Simulation summary

Compound  Space group  Method  Result
Cu6Tc5O16  C2  r2SCAN+U+rVV10  E(trial's own order) − E(lowest order found, collinear or not) 0.0 meV per magnetic atom; stabilisation energy of non-collinear magnetic order at fixed crystal structure 0.0 meV per magnetic atom; noncollinear stabilization energy relative to the most stable collinear configuration 0.0 meV per magnetic atom; E(lowest coplanar or collinear) − E(noncoplanar) 0.0 meV per magnetic atom; magnetisation with non-collinear order allowed 0.00 T; net magnetic moment per magnetic atom with unconstrained spin directions 0.00 μB
KGaSn7  P-43m  r2SCAN+rVV10  compression modulus 41 GPa